Calculated properties

Compound & Symmetry & Functional & Remark & K/G & Longitudinal sound velocity v$_L$ [km/s] & S-wave velocity V$_S$ [km/s] & Average speed of sound [km/s] & Debye characteristic temperature [K] & κ$_{ph}$,min [W/m·K] \\
\hline
Cd$_4$Al$_6$O$_{12}$Se & No. 217 & r2SCAN & - & 3.16 & 6.07 & 2.86 & 3.22 & 386 & 1.1 \\
BaPdPtAl & R3m & r2SCAN & metallic, and in good metals electrons carry most of the heat & 2.51 & 3.48 & 1.77 & 1.99 & 206 & 0.48 \\